WZrGe2 [P4/mmm, #123], under 5 GPa pressure | r²SCAN | atomic volume: 16.4 Å³ per atom
TiPtNi2Si4 [Pm, #6], +1.6% equibiaxial strain in (001) | r²SCAN | calculated E_gap: 0.00 eV